Calculations on Pb2Be2S3Se (R3m) with DFT (PBEsol) yield a mass per unit volume of 5.382 g/cm^3, a nearest-neighbor distance averaged over all atoms of 2.378 Å, a unit cell dimension a of 3.599 Å, a c lattice constant of 50.14 Å and a mean bond length between the Be site and its 6 nearest neighbours of 2.841 Å.

Calculations on Sn$_{2}$Ru$_{3}$VNb (R3m) with TPSS yield a computed bandgap of 0.00 eV.

With PET-OMAD-S (machine-learned potential), we obtain for BiIn$_{4}$Au$_{2}$ (I4mm) (remark: without LO-TO splitting) a maximum zone-center phonon frequency (no LO-TO splitting) of 112 1/cm.

With r²SCAN+D3(BJ), we obtain for VMo$_{3}$S$_{2}$Se$_{6}$ (Pm) (-1.2% isotropic strain within the (001) plane) a maximum first-shell V–neighbour separation r$_{max}$ of 2.462 Å and a perpendicular strain ε$_{⊥}$ along the (001) normal of 0.540 %.